Calculated properties

At the HISS level, TaRuFeIn (space group F4̄3m) shows a lowest ω_opt(Γ) (< 0 if imaginary) of 166.3 cm⁻¹. At the r2SCAN+rVV10 level, CoMnO₂F₂ (space group Cmmm) (on the lattice of CrMnO2F2) shows a mean nearest-neighbor separation of 1.931 Å and a mean bond length between the Co site and its 6 nearest neighbours of 1.972 Å. According to DFT-r2SCAN, Ga₄Al₂AsSb₅ (space group C2) (+1% biaxial strain in the (001) plane, other dimensions held) has a hole effective mass (harmonic mean over directions) of 0.101 m₀, a strain energy of 2.239 meV atom⁻¹ and an average of the two in-plane principal stresses (tension taken as positive) of 1.317 GPa. At the SCAN+rVV10 level, Ti6GaN (space group R-3) (remark: doubtful: it includes the strain energy of another functional's geometry) shows a formation energy from the elements of -0.71 eV per atom. At the WC level, La₃Mg₄Y (space group P4/mmm) shows an incompressibility of 40 GPa. At the r2SCAN+D3(BJ) level, Pt2S3 (space group R-3m) (at 1.5 GPa) shows a DOS within ~0.2 eV of EF of 0.212 states/eV per atom. According to DFT-r2SCAN, Cu₂HgPbSe₂Te₂ (space group C2) (-1% uniaxial strain along [001]) has an a of 13.61 Å, a cell parameter along the b axis of 6.124 Å, a c-axis lattice parameter of 6.036 Å, a mass density of 6.976 g cm⁻³, a mean nearest-neighbor separation of 2.533 Å and a d_min(Te–first shell) of 2.583 Å. At the PET-OMat-S (machine-learned potential) level, TaCo₄Ga₃ (space group I4/mmm) shows a polycrystalline shear modulus in the Voigt-Reuss-Hill approximation of 73.00 GPa, a modulus of elasticity (Hill average) of 191.5 GPa, a stiffness matrix element C11 of 287.4 GPa, a stiffness matrix element C12 of 80.99 GPa, a stiffness matrix element C13 of 140.4 GPa and a stiffness matrix element C33 of 225.6 GPa. According to WC, Sr₂Ca₂Bi₂Se (space group I4/mmm) has an electron effective mass m* of 0.06 m₀. According to DFT-PBEsol, AuLi₈ (space group I4/mmm) has a theoretical VBM–CBM gap of 0.00 eV. According to DFT-r2SCAN, Cu₂InAlO₄ (space group P2/m) (-0.5% biaxial strain in the (100) plane) has a longest center-to-vertex distance in the O coordination polyhedron of 2.187 Å and an out-of-plane strain ε⊥ for the (100) orientation of 0.520 %. According to WC, AlGaSSe2 (space group Cc) (remark: doubtful: it includes the strain energy of another functional's geometry) has a formation energy from the elements of -0.76 eV per atom.